First-principles data

titanium trialuminide in No. 139, S at a vacancy trap on the Ti sublattice
functional: r2SCAN+rVV10 on rescaled r2SCAN geometries
remark: not checked against measurements
log10 of the vacancies per host atom needed to trap half of the S (100 °C): -38.0
log10 of the vacancies per host atom needed to trap half of the S (400 °C): -21.7
log10 of the vacancies per host atom needed to trap half of the S (800 °C): -14.2